First-principles data

formula; symmetry; functional; result
Zr4Nb4AlGa3; Amm2; r²SCAN; average nearest-neighbor distance around Al (CN = 9) 2.823 angstrom
Ta4AlGa3B4; Cm, no. 8; r²SCAN; "average nearest-neighbor distance around Al (CN = 9) 2.706 angstrom; average nearest-neighbor distance around Ga (CN = 9) 2.708 angstrom"
HfV2AlIn3; Fmm2, no. 42; r²SCAN; average nearest-neighbor distance around Al (CN = 9) 2.780 angstrom